Calculated properties

aluminium nitride, substitutional Zn on the Al site next to substitutional Zn on the Al site, charge 0, spin 1, about Cs symmetry, nucleus: Al with 4 N at 1.87 to 1.90 Å, 4.38 Å from the atom with the most spin, mean of 2 alike / r2SCAN on HSE06 geometries (remark: sensitive to the k-mesh; the isotropic part lacks core polarization) / isotropic ²⁷Al hyperfine coupling a: -11.4 MHz / axial ²⁷Al hyperfine coupling b (A∥ = a + 2b): 0.42 MHz